DFT results

rVV10 gives C20H8N2S4 in P21 (at 1.5 GPa) (remark: doubtful) a direction-averaged hole mass m_h (harmonic mean) of 6.604 m_0.
PBEsol gives PbSiTeO6 in P-6c2 a c13 of 61.69 GPa, a c33 of 143.1 GPa, a c44 of 35.03 GPa, a Poisson's ratio ν_H in the Hill approximation of 0.313, a longitudinal sound velocity v_l (polycrystalline) of 5.410 km/s and a shear sound speed (polycrystalline) of 2.825 km/s.
HSE06+D3 gives O2BrF in Cc a computed E_g (direct) of 4.574 eV.
PBEsol gives Cs2CaMn2Te4 in C2/m a m_e* of 3.18 m_0.
PBEsol gives Zr5NbC5 in C2/m an incompressibility of 219 GPa.
r2SCAN+rVV10 predicts that C10H4N2S2 in P21/c (+3% biaxial strain in the (010) plane, other dimensions held) has a m_e* of 2.67 m_0.
LDA gives SnTe2 in I4/mcm a volume of 30 A^3/atom.
PBEsol gives Cd2HgS3 in P3m1 a modulus of rigidity (Hill average) of 17.04 GPa, a Young's modulus (Voigt–Reuss–Hill average) of 46.79 GPa, a c11 of 90.51 GPa, a c12 of 50.08 GPa and a c13 of 44.16 GPa.
PET-OMat-S (machine-learned potential) predicts that Nb6AgHg3 in Amm2 has a modulus of rigidity (Hill average) of 33.54 GPa, a Young's modulus (Voigt–Reuss–Hill average) of 91.45 GPa, a Poisson's ratio ν_H in the Hill approximation of 0.363, a longitudinal sound velocity v_l (polycrystalline) of 3.791 km/s, a shear sound speed (polycrystalline) of 1.756 km/s and a Debye temperature derived from elastic moduli of 219.4 K.
r2SCAN predicts that CaLaIrZn in Amm2 (-0.75% uniaxial strain along [001]) has a volume of 24 A^3/atom.
HSEsol gives FeCuGe in Cmcm (on the lattice of FeCuSi) a net magnetic moment μ of 0.0 μ_B/atom.
LDA predicts that RbK2Cu3Sb2 in R-3m has a direction-averaged hole mass m_h (harmonic mean) of 0.572 m_0.